MACE-MPA-0 (machine-learned potential) gives Pb2HfRuO6 [Fm-3m] a Voigt–Reuss–Hill shear modulus of 62.79 GPa, a Young's modulus E in the Hill approximation of 167.2 GPa, a c11 of 277.6 GPa, a c12 of 108.7 GPa, a c44 of 51.42 GPa and a VRH Poisson's ratio of 0.331.

MACE-MPA-0 (machine-learned potential) gives Ba2YCu5S6 [C2/m, monoclinic] a Voigt–Reuss–Hill shear modulus of 28.88 GPa and a Young's modulus E in the Hill approximation of 72.86 GPa.

GGA-PBEsol predicts that BaCaTi2O6 [P4/mmm, tetragonal] has a Voigt–Reuss–Hill shear modulus of 102.4 GPa, a Young's modulus E in the Hill approximation of 258.8 GPa, a c11 of 327.7 GPa, a c12 of 119.0 GPa and a c13 of 103.6 GPa.

PBEsol+U gives Ba2TiZrO6 [P4/mmm] (on the lattice of Ba2HfZrO6) a Voigt–Reuss–Hill shear modulus of 88.78 GPa, a Young's modulus E in the Hill approximation of 215.8 GPa, a c11 of 245.0 GPa, a c12 of 70.68 GPa and a c13 of 69.44 GPa.

PET-OMAD-S (machine-learned potential) gives Mg6S3Se2Te [Cm, monoclinic] a Voigt–Reuss–Hill shear modulus of 14.72 GPa and a Young's modulus E in the Hill approximation of 40.04 GPa.

SevenNet-l3i5 (machine-learned potential) predicts that NaLiSe2 [P63/mmc, hexagonal] has a Voigt–Reuss–Hill shear modulus of 4.41 GPa, a Young's modulus E in the Hill approximation of 12.39 GPa, a c11 of 29.69 GPa, a c12 of 26.22 GPa, a c13 of 9.72 GPa and a c33 of 47.28 GPa.

SevenNet-l3i5 (machine-learned potential) gives Ti [Fm-3m, cubic] a Voigt–Reuss–Hill shear modulus of 8.14 GPa, a Young's modulus E in the Hill approximation of 23.85 GPa, a c11 of 114.4 GPa, a c12 of 108.9 GPa and a c44 of 16.14 GPa. When Ti (P63/mmc) is measured, the Young's modulus is 115.7 GPa (293 K). When Ti (hexagonal, P63/mmc) is measured, the shear modulus is 44 GPa.

GFN1-xTB (tight binding) predicts that Ge3Si [P-4m2] has a Voigt–Reuss–Hill shear modulus of 36.68 GPa, a Young's modulus E in the Hill approximation of 94.19 GPa, a c11 of 126.8 GPa, a c12 of 38.05 GPa, a c13 of 54.05 GPa and a c33 of 107.6 GPa.